Calculated properties

Crystal, Symmetry, Theory, Highest phonon frequency at q = 0 for the cell used in the calculation [1/cm]
tetragonal MoFe₂Si (molybdenum iron silicide), I4/mmm, MACE-MPA-0 (machine-learned potential), 318.6